{"compound": "stishovite (silicon(IV) oxide)", "space_group": "No. 136", "system": "(100) surface, 6.3 Å thick", "experiment": "SiO2 (phase not stated): electron affinity 0.9 eV", "method": "DFT (LDA)", "electron affinity [eV]": 4.34}
{"compound": "silicon monotelluride", "space_group": "No. 36", "system": "two-dimensional (2D) nanosheet, 1L", "method": "rev-vdW-DF2", "electron affinity [eV]": 4.18}
{"compound": "Bi2Se2Te", "system": "point defect S(Se) (3-fold site) in a sheet, x_S = 12.5%", "method": "sX-LDA", "remark": "doubtful", "electron affinity [eV]": 4.76}
{"compound": "CdHg2S3", "space_group": "No. 119", "system": "(100) surface, 4.1 Å thick", "method": "DFT-PBEsol", "electron affinity [eV]": 4.23}
{"compound": "plumboselite (Pb3SeO5)", "system": "two-dimensional (2D) nanosheet, 2L", "method": "HLE16", "electron affinity [eV]": 2.64}
{"compound": "K2Li2ThS4", "space_group": "No. 12", "system": "(010) surface, 8.2 Å thick", "method": "HISS", "electron affinity [eV]": 2.50}
{"compound": "YPdAs", "space_group": "No. 62", "system": "(100) surface, 3.5 Å thick", "method": "DFT-HSE06", "electron affinity [eV]": 2.11}
{"compound": "HfPt2Se3Te3", "space_group": "No. 8", "system": "two-dimensional (2D) nanosheet, 1L", "method": "optB88-vdW", "remark": "doubtful", "electron affinity [eV]": 4.55}
{"compound": "CaI2", "system": "Br substituting for I in a sheet, 1 in 24", "method": "DFT-PBEsol", "electron affinity [eV]": 2.92}
{"compound": "MgH2OCl2", "space_group": "No. 62", "system": "(100) surface, 13.2 Å thick", "method": "DFT-HSE06", "electron affinity [eV]": 1.98}
{"compound": "magnesium difluoride", "system": "slab cut parallel to the (110) plane, about 10 Å thick, with chlorine in place of the outermost fluorine", "method": "HISS", "electron affinity [eV]": 2.94}
{"compound": "ordered MgSe0.8Te0.2", "space_group": "No. 119", "system": "(100) surface, 4.3 Å thick", "method": "DFT-HSE06", "electron affinity [eV]": 2.97}
{"compound": "Ca2AuO2Br", "space_group": "No. 166", "system": "(11-20) surface, 5.7 Å thick", "method": "DFT-HSE06", "electron affinity [eV]": 1.72}
{"compound": "In3AsS3", "space_group": "No. 8", "system": "(010) surface, 10.1 Å thick", "method": "DFT (LDA)", "electron affinity [eV]": 4.89}
{"compound": "Cd3ZnS2Te2", "space_group": "P3m1", "system": "(11-20) surface, 8.5 Å film", "method": "DFT-PBEsol", "electron affinity [eV]": 3.97}
{"compound": "caesium hexafluoroplatinate(IV)", "space_group": "No. 164", "system": "(11-20) surface, 12.4 Å thick", "method": "DFT-PBEsol", "electron affinity [eV]": 3.86}
{"compound": "P4N6O", "space_group": "No. 58", "system": "(010) surface, 10.3 Å thick", "method": "DFT-r2SCAN", "electron affinity [eV]": 4.12}
{"compound": "ScAlN2", "space_group": "P3m1", "system": "(11-20) surface, 8.3 Å film", "method": "SCAN", "electron affinity [eV]": 1.94}
{"compound": "In5GaAs2Sb4", "space_group": "No. 5", "system": "(100) surface, 20.1 Å thick", "method": "DFT-HSE06", "electron affinity [eV]": 4.29}
{"compound": "ordered K0.8Na0.2At", "space_group": "No. 166", "system": "(11-20) surface, 5.0 Å thick", "method": "r2SCAN+rVV10", "electron affinity [eV]": 1.90}
{"compound": "ordered In0.5Ga0.5N", "system": "slab cut parallel to the (100) plane, ~8 Å slab cut parallel to the {11-20} planes of the hexagonal parent structure", "method": "HISS", "electron affinity [eV]": 4.04}
{"compound": "ScBiSb2Se6", "system": "point defect V(Se)⁰ (site 6 of 6) in a sheet, 20-atom host supercell", "method": "DFT (LDA)", "remark": "doubtful", "electron affinity [eV]": 4.39}
{"compound": "YAgSSe", "space_group": "No. 166", "system": "(10-11) surface, 11.2 Å thick", "method": "rev-vdW-DF2", "electron affinity [eV]": 4.11}
{"compound": "RuSeTe", "space_group": "No. 14", "system": "(001) surface, 12.3 Å thick", "method": "DFT-HSE06", "electron affinity [eV]": 3.80}